When Cd substituting for In in Mg2Y3In [P-3m1] (16.7% Cd) is calculated with r²SCAN+SOC, the density of states within about 0.4 eV of the Fermi level is 0.793 states/eV per atom.
We ran r²SCAN on the (11-20) surface of InBi [P63mc] (4.7 Å film) and found that its electron affinity is 3.38 eV.